## OH-terminated amorphous SiO2 (4.1 OH nm⁻²), reaction [C7H17NO2Si]H* + MoCl5 → [C7H17NO2Si]MoCl4* + HCl at a full inhibitor layer of (3-aminopropyl)triethoxysilane (bound by APTES + H* → SiC7H18NO2* + C2H6O; 1.4 per nm²), 1.45 nm² periodic slab model
r2SCAN+rVV10 results
remark: not checked against measurements; one patch of a glass that a learned potential made; the slab has a lower form
reaction energy (from the separated reactants to the adsorbed products): -0.54 eV

## W (110), bare, reaction HfCp(NMe2)3 → C11H22HfN3* + H* (by C-H scission; HfCp(NMe2)3 = (cyclopentadienyl)tris(dimethylamido)hafnium) at a full inhibitor layer of pyridine (bound by pyridine → C5H4N* + ½ H2; 4.7 per nm²), 1.48 nm² periodic slab model
r2SCAN+rVV10 results
remark: not checked against measurements; a product has no bond to the surface, and might desorb
reaction energy (from the separated reactants to the adsorbed products): 0.70 eV

## loss of one H atom from adsorbed CH2CNH to the Cu(111) surface, leaving CH2CN* and H*
r2SCAN+rVV10//rev-vdW-DF2 results
remark: not checked against measurements
reaction energy (each species adsorbed separately): -0.09 eV

## amorphous HfO2 with 6.7 OH per nm², reaction O-[C3H9Si]* + HfCpCl3 → O-Hf(C5H5)Cl2* + [C3H9Si]Cl (HfCpCl3 = trichloro(cyclopentadienyl)hafnium) at a full inhibitor layer of (dimethylamino)trimethylsilane (bound by SiMe3(NMe2) + H* → SiC3H9* + C2H7N; 2.5 per nm²), 1.19 nm² cell
r2SCAN+rVV10 results
remark: not checked against measurements; one patch of a glass that a learned potential made
reaction energy (from the separated reactants to the separated products): 0.38 eV

## reaction Ti(CH3)(Cp)* → Ti(CH3)* + (Cp)* on Si-terminated C54-TiSi2(111)
rev-vdW-DF2 results
remark: this method puts whole depositions too far uphill; the surface itself rearranges
reaction energy (each species adsorbed separately): 0.67 eV

## CH3C(a) → CH3(a) + C(a) on the molybdenum (110) surface
rev-vdW-DF2 results
remark: not checked against measurements
reaction energy (each species adsorbed separately): -0.07 eV

## the reaction TaCp(NH)(CO)* → TaCpN(CO)* + H* on N-terminated ε-TaN(10-11)
optB88-vdW//rev-vdW-DF2 results
remark: this method puts whole depositions too far uphill
reaction energy (each species adsorbed separately): -0.31 eV

## the reaction Mo(NH2)Cl* → Mo(NH2)* + Cl* on Mo/N-terminated β-Mo2N(001)
rev-vdW-DF2 results
remark: this method puts whole depositions too far uphill; the program warned about an electronic state
reaction energy (each species adsorbed separately): 0.67 eV